DFT results

Ir2Co2NiAl5, (110) film, about 8 Å thick ({101} on the underlying tetragonal axes) by vdW-DF3-opt2 -> density of states within about 0.2 eV of the Fermi energy 0.599 states/eV per atom
SnNi2Y2, (010)-oriented slab, thickness ≈ 11 Å, Pd substituted for the outermost Ni by PBEsol -> density of states within about 0.2 eV of the Fermi energy 0.710 states/eV per atom
tetragonal Al5NiPt2Ru2(1 1 0) slab in #123, 4.3 Å thick by r2SCAN (remark: doubtful) -> density of states within about 0.2 eV of the Fermi energy 0.606 states/eV per atom
tetragonal Co3Fe4(1 0 0) slab in #139, 7.0 Å thick by HSE06 (remark: doubtful: the cells may be in different spin or electronic states, so their differences needn't come from the stated change) -> density of states within about 0.2 eV of the Fermi energy 0.274 states/eV per atom, spin polarization ratio near the Fermi energy -9.00 %, maximum site-projected spin moment 3.437 μB
Sc3C in R-3m, (11-20) surface, 9.8 Å film by HSE06 -> density of states within about 0.2 eV of the Fermi energy 0.620 states/eV per atom
monoclinic CrV4Ti(0 1 0) slab in #12, 10.4 Å thick by r2SCAN -> density of states within about 0.2 eV of the Fermi energy 1.314 states/eV per atom
KGa in Pnma by r2SCAN (remark: doubtful) -> density of states within about 0.2 eV of the Fermi energy 0.138 states/eV per atom
Al4Cr, (101)-oriented slab, t_film ≈ 12 Å, surface ∥ parent {215}_tet by vdW-DF-cx (remark: doubtful) -> density of states within about 0.2 eV of the Fermi energy 0.521 states/eV per atom, spin polarization ratio near the Fermi energy 4.18 %, maximum site-projected spin moment 2.097 μB
tetragonal Y2La3Mg(1 1 0) slab in #123, 10.3 Å thick by TASK -> density of states within about 0.2 eV of the Fermi energy 1.164 states/eV per atom
Al3IrLa, (100)-oriented slab, thickness ≈ 9 Å, Ge substituted for the outermost Al by r2SCAN (remark: doubtful) -> density of states within about 0.2 eV of the Fermi energy 0.635 states/eV per atom
Ra2LaOsO6 in Fm-3m by PBEsol+SOC (remark: not the ground state) -> density of states within about 0.2 eV of the Fermi energy 0.263 states/eV per atom, maximum site-projected spin moment 1.630 μB, highest atom-resolved orbital moment mL in absolute value 0.105 μB
tetragonal VNbTi(1 1 0) slab in #129, 6.7 Å thick by HSE12s -> density of states within about 0.2 eV of the Fermi energy 0.946 states/eV per atom